DFT results

## CH₃N(CH)CH₂* + O* → CH₃N(C)CH₂* + OH* on Mo(110)
optB88-vdW//rev-vdW-DF2 results
remark: the same calculation in rev-vdW-DF2 missed its lab check
ETS − EIS, with the reactants adsorbed separately as the initial state: 1.24 eV

## the reaction Si3H8* + F* → SiH3SiH2SiH2* + HF* on Si-terminated IrSi(011) (axes b < a < c)
r²SCAN+rVV10//rev-vdW-DF2 results
remark: the same calculation in rev-vdW-DF2 missed its lab check
ETS − EIS, with the reactants adsorbed separately as the initial state: 1.67 eV

## elementary step HI* + O* ⟶ OH* + I* on O-precovered Ru(0001) at 11.8 O per nm², 1.02 nm² cell
optB88-vdW//rev-vdW-DF2 results
remark: the same calculation in rev-vdW-DF2 missed its lab check on clean surfaces' barriers
ETS − EIS, with the reactants adsorbed separately as the initial state: 0.33 eV
reverse reaction barrier with respect to separately adsorbed products: 1.47 eV
ΔΔE_TS (covered − clean, each vs. gas phase): 1.72 eV

## the reaction CH3C(N)NC(CH2)CHO* + O* → CH3C(N)NC(CH2)CO* + OH* on Cu(111)
r²SCAN+rVV10//rev-vdW-DF2 results
remark: the same calculation in rev-vdW-DF2 missed its lab check
ETS − EIS, with the reactants adsorbed separately as the initial state: 1.05 eV

## BH₃* + F* → BH₂* + HF* on W(110)
RPBE//rev-vdW-DF2 results
ETS − EIS, with the reactants adsorbed separately as the initial state: 1.61 eV

## reaction Rh(EtCp)* + H* → Rh* + EtCpH* on Rh(211), EtCpH: 1-ethylcyclopentadiene
RPBE//rev-vdW-DF2 results
remark: the saddle is only one stage's, and another may be higher; DFT didn't follow the whole path; the saddle is mainly another motion than the bond's breaking
ETS − EIS, with the reactants adsorbed separately as the initial state: 1.12 eV

## reaction TiBr4* + Si* → TiBr3* + SiBr* on Si/Ti-terminated C54-TiSi2(131) (axes a < b < c)
rev-vdW-DF2 results
remark: this method missed its lab check
ETS − EIS, with the reactants adsorbed separately as the initial state: 1.06 eV

## the reaction Zn(C2H5)* + H* → Zn* + C2H6* on Co(0001)
optB88-vdW//rev-vdW-DF2 results
remark: the same calculation in rev-vdW-DF2 missed its lab check
ETS − EIS, with the reactants adsorbed separately as the initial state: 1.56 eV

## formation of C* and OH* from CH* and O* on the Ir(211) facet
r²SCAN+rVV10//rev-vdW-DF2 results
remark: the same calculation in rev-vdW-DF2 missed its lab check
ETS − EIS, with the reactants adsorbed separately as the initial state: 1.31 eV

## CH₃CC* + O* → CH₂CC* + OH* on Ni(111)
r²SCAN+rVV10//rev-vdW-DF2 results
remark: the same calculation in rev-vdW-DF2 missed its lab check
ETS − EIS, with the reactants adsorbed separately as the initial state: 1.16 eV

## MoI₂(a) + H(a) → MoI(a) + HI(a) on tetragonal MoSi₂(112) (Si-terminated)
rev-vdW-DF2 results
remark: this method missed its lab check; the saddle has no imaginary mode on a rigid slab; the top lies below the separated reactants or products
ETS − EIS, with the reactants adsorbed separately as the initial state: 1.90 eV

## the reaction Mo(NH2)F4* + H* → Mo(NH2)F3* + HF* on Mo/N-terminated β-Mo2N(001)
optB88-vdW//rev-vdW-DF2 results
remark: the same calculation in rev-vdW-DF2 missed its lab check; the barrier may be too low, as DFT didn't follow the whole path
ETS − EIS, with the reactants adsorbed separately as the initial state: 2.12 eV

## the reaction MoO2Br2* + SiCl3* → MoO2Br* + SiBrCl3* on Si-terminated Mo3Si(110)
rev-vdW-DF2 results
remark: this method missed its lab check; the top lies below the separated reactants or products
ETS − EIS, with the reactants adsorbed separately as the initial state: 0.66 eV